Simulation summary

orthorhombic ZrCo₂In (Immm, #71)
functional: HSE06
remark: doubtful
average volume per atom: 16.6 Å³/atom

rhombohedral PbLa₂TiO₆ (R-3, #148)
functional: PBEsol
remark: doubtful
electron effective mass m*: 2.47 m₀

hexagonal AuCu₃ (P6₃/mmc, #194)
functional: PBEsol
room-temperature resistivity: 3.6 micro-ohm cm
measured: AuCu3 (Pm-3m): resistivity = 2.9 μΩ cm (298 K, ordered, phonon part only)

monoclinic TlGaSSe (C2/m, #12), -1.5% uniaxial strain parallel to [100]
functional: r2SCAN+rVV10
unit-cell edge length a: 10.57 Å
unit-cell parameter b: 3.905 Å
c-axis length: 10.16 Å
crystal density: 6.443 g/cm^3
average nearest-neighbor distance ⟨dNN⟩: 2.517 Å
shortest bond length from Se to its first coordination sphere: 2.650 Å